DFT results

We ran r2SCAN on tetragonal double perovskite Sr2GaSbO6 and found that its theoretical density is 6.30 g/cm^3, its decomposition energy (negative if stable) is -13 meV/atom and its atomization energy per atom is 5.07 eV per atom. Measurements on Sr2GaSbO6 (I4/m) find a density of 6.22 g/cm³ (tetragonal).
We ran r2SCAN+U on FeCrO3 (R-3) and found that its maximum atomic magnetic moment μ_max is 3.90 μB, its saturation magnetic polarisation J_s is 0.47 T and its E(lowest non-FM order) − E(FM) is -143.4 meV per magnetic atom.
We ran r2SCAN+U on GdCrTeO6 (P-31c) and found that its heat of formation is -2.38 eV per atom.
When Li2Si2O5 (Aea2) is calculated with r2SCAN, the heat of formation is -2.83 eV per atom. When Li2Si2O5 (phase not stated) is measured, the formation enthalpy is -2560.9 kJ/mol (single crystal, 298.15 K, solution calorimetry).
When LaAuSn (P63mc) (no spin) is calculated with r2SCAN, the theoretical density is 9.53 g/cm^3, the atomization energy per atom is 4.49 eV per atom and the total DOS at the Fermi energy is 0.11 per eV per atom.
We ran PBEsol on BiPa4Te3 (Im-3m) and found that its theoretical density is 12.49 g/cm^3 and its total DOS at the Fermi energy is 2.41 per eV per atom.
We ran r2SCAN+U on Ruddlesden-Popper K3Co2F7 and found that its spin polarisation of the current along its most favourable direction is 0.0 %, its maximum altermagnetic spin splitting is 0.00 eV, its average altermagnetic spin splitting is 0.000 eV and its energy by which the lowest altermagnetic ordering is favored over its best non-AM competitor is -33.7 meV per magnetic atom.
When Hg3ReO6 (P-1) is calculated with r2SCAN+rVV10, the heat of formation is -1.00 eV per atom.